Simulation summary

[LDA] ZrPtCoAl [F-43m] (remark: not the ground state): D(E) averaged from about 0.2 eV below to about 0.2 eV above EF = 0.855 states/eV per atom, average band velocity magnitude at EF = 3.267 10⁵ m/s, largest on-site spin moment = 0.049 Bohr magnetons
[r²SCAN] Cd2HgS3 [P3m1]: calculated density = 5.638 g/cm³, mean NN distance = 2.549 angstrom, a-axis lattice constant = 4.171 angstrom, cell length c = 10.20 angstrom, mean S-site bond distance (CN = 4) = 2.553 angstrom